Simulation summary

Cu in Fm-3m, vanadium (V, which isn't a vacancy) on Cu's site next to a vacancy of Cu, in the lowest form on its migration path | r²SCAN (remark: the same calculation in PBEsol missed its lab check) | lowest principal value of the elastic dipole (positive if it expands the crystal) -0.3 eV | middle principal value of the elastic dipole (positive if it expands the crystal) -0.3 eV | highest principal value of the elastic dipole (positive if it expands the crystal) 0.2 eV
β-Si3N4(0001) substrate with reactive-site densities of 6.0 NH2/nm² and 6.0 NH/nm², reaction N-SiHCl2* + NH3 → N-SiHCl(NH2)* + HCl (co-reactant's ligand exchange; following N-H* + SiHCl3 → N-SiHCl2* + HCl; the grafted Si is bonded to one NH of the surface), surface cell area 1.50 nm² | RPBE//r2SCAN+rVV10 (remark: not checked against measurements) | adsorption energy before reaction (negative if bound) 0.26 eV | reaction energy (from the separated reactants to the separated products) 0.52 eV | reaction energy (from the separated reactants to the separated products, at the best site found) 0.46 eV | reaction energy (from the separated reactants to the adsorbed products, before desorption) 0.36 eV | desorption energy of the gaseous product 0.16 eV
an O vacancy near the interface of amorphous HfO2 on amorphous In3GaZn2O8, 0.0 Å into the amorphous HfO2 from interface 2, total charge +1, reaction: H in the O vacancy → the vacancy + H on a nearby anion | r²SCAN (remark: one path at one site in one model; the reactants have a lower arrangement; not checked against measurements) | forward barrier 1.32 eV
MnCl2(10-14), reaction Mn* + 2 Cl* + 2 CH4(g) → Mn vacancy + Mn(CH3)2(g) + 2 HCl(g) at a top Mn atom (originally bonded to 5 Cl), 1.58 nm² cell | HSE06-D3(BJ)//r2SCAN+rVV10 (remark: r2SCAN+rVV10 missed its lab check on which materials etch) | overall reaction energy per atom removed 7.33 eV
B-Nb2O5 in C2/c, interstitial Ti | DD-RSH-CAM (remark: a lower state may be missing; this method missed its lab check on levels) | zero phonon line (hole capture at charge +3) 3.79 eV | relaxation energy (hole capture at charge +3) 1.34 eV | mean phonon energy (hole capture at charge +3) 76 meV | lower bound on the Huang Rhys factor (hole capture at charge +3) 17.7 | classical barrier to nonradiative capture (hole capture at charge +3) 1.11 eV | emission peak if radiative (hole capture at charge +3) 2.44 eV
H/Si(001)-(2×1), reaction SiH2(g) + H* → SiH3* (insertion in a surface bond) at a surface Si atom, surface cell area 2.36 nm² | r2SCAN+rVV10 | length of the new Si-Si bond in the product 2.34 Å | length of the new Si-H bond in the product 1.49 Å
GaAl7N8 in No. 8, Ti substitutional on Ga (Ti_Ga), alloy with ordered site occupancies | r2SCAN with HSE06 band edges (remark: this method missed its lab check on levels) | zero phonon line (hole capture at charge 0) 3.85 eV | relaxation energy (hole capture at charge 0) 0.81 eV | mean phonon energy (hole capture at charge 0) 84 meV | lower bound on the Huang Rhys factor (hole capture at charge 0) 9.6 | classical barrier to nonradiative capture (hole capture at charge 0) 2.84 eV | emission width at 300 K (hole capture at charge 0) 0.64 eV
InGaZnO4 in P2/m, W on In's site next to a vacancy of Zn, Ga and Zn ordered in rows, charge +2, spin 1/2, on the In site with 6 O at a mean 2.19 Å, about C1 symmetry, nucleus: In with 6 O at 2.13 to 2.29 Å, 3.27 Å from the atom with the most spin | PBEsol on HSE06 geometries (remark: not fully relaxed; the isotropic part lacks core polarization) | isotropic ¹¹⁵In hyperfine coupling a -14.7 MHz | axial ¹¹⁵In hyperfine coupling b (A∥ = a + 2b) -0.20 MHz
surface reaction RhCl(CO)2(ads) → RhCl(CO)(ads) + CO(ads) on Rh(111) at an initial CO coverage of 7.9 nm⁻², 1.01 nm² surface supercell | rev-vdW-DF2 (remark: this method missed its lab check on clean surfaces' barriers; any barrier to entering the layer is left out) | energy of the transition state relative to the gas-phase reactant -1.91 eV
amorphous oxide of In and Zn in the atomic ratio 1:3, O atom (bonded to 1 In and 3 Zn at 1.98 to 2.12 Å), pristine, quenched model 4 | HSE06 on r2SCAN geometries (remark: such values missed their lab check; a learned potential made the glass; the sign means little, as η is near 1) | quadrupole coupling C_Q of ¹⁷O -1.42 MHz
aqueous cleavage of the Si-N bond of SiF3-N(SiH3)2 (a cluster model of silicon nitride) by NH2OH (by its O), 3 additional explicit H₂O, etchant at 1 mol L⁻¹, associative reaction path | ωB97M-V/SMD//B3LYP-D4 (remark: this method missed its lab check) | electronic energy of the third intermediate relative to the separated reactants (adduct) -62.0 kJ/mol | electronic energy of the fourth transition state relative to the separated reactants (Si-N breaks) -47.7 kJ/mol | electronic energy of the product complex relative to the separated reactants -111.0 kJ/mol
the reaction MoO(OH)* + H* → MoO* + H2O* on Mo(110) | rev-vdW-DF2 (remark: this method puts whole depositions too far uphill) | reaction energy (each species adsorbed separately) 1.61 eV